[a mean-field microkinetic model on optB88-vdW//rev-vdW-DF2 (worse than guessing on published processes)] thermal atomic layer deposition of Ni on Ni(111) using Ni(CO)₄, O₃ and H₂, pulsed in that order, doses: 10 Pa for 2 s then 100 Pa for 10 s then 100 Pa for 10 s, with 5 s purges (remark: this model missed its lab check; the model has no sink for the precursor's carbon, so any that stays limits growth; saturation is unsure, as dense layers rebuild the surface; unlimited, CVD-like growth from an endless supply of gas, with solid C favoured): net growth per cycle (GPC) of Ni at 300 °C = 160000 atoms/nm², net growth per cycle (GPC) of Ni at 400 °C = 160000 atoms/nm²
[a mean-field microkinetic model on optB88-vdW//rev-vdW-DF2 (worse than guessing on published processes)] thermal ALD of NiSi on Ni/Si-terminated NiSi(010) (axes b < a < c) from NiCp(NO), then SiH3CH3, doses: 10 Pa for 2 s then 100 Pa for 10 s, with 5 s purges (remark: this model missed its lab check; growth from the precursor alone may be false; the model has no sink for the precursor's carbon, so any that stays limits growth; no growth of NiSi, with solid Si3N4 favoured; that may be false, as this functional puts deposition too far uphill): net growth per cycle (GPC) of Ni at 200 °C = 0.00 atoms/nm², net growth per cycle (GPC) of Si at 200 °C = 0.00 atoms/nm², net growth per cycle (GPC) of Ni at 300 °C = 0.00 atoms/nm², net growth per cycle (GPC) of Si at 300 °C = 0.00 atoms/nm², net growth per cycle (GPC) of Ni at 400 °C = 0.00 atoms/nm², net growth per cycle (GPC) of Si at 400 °C = 0.00 atoms/nm²
[a mean-field microkinetic model on rev-vdW-DF2 (worse than guessing on published processes)] thermal ALD of NiSi₂ on Si-terminated NiSi₂(111) using Ni(CH2CHCH2)Cp, Si₂Cl₆ and H₂ dosed in that order, doses: 10 Pa for 2 s then 100 Pa for 10 s then 100 Pa for 10 s, with 5 s purges (remark: this model missed its lab check; growth from the precursor alone may be false; the model has no sink for the precursor's carbon, so any that stays limits growth; saturation is unsure, as dense layers rebuild the surface; no growth of NiSi2, with solid C favoured; that may be false, as this functional puts deposition too far uphill): net growth per cycle (GPC) of Ni at 200 °C = 0.024 atoms/nm², net growth per cycle (GPC) of Si at 200 °C = 0.012 atoms/nm²